DFT results

crystal; case; theory; remark; segregation energy from a substitutional site in bulk Ag (negative if bound) (most stable site) [eV]
S at the Σ5 (210)[001] symmetric tilt grain boundary in fcc Ag; one solute atom per 0.75 nm²; r2SCAN; this method missed its lab check; -0.57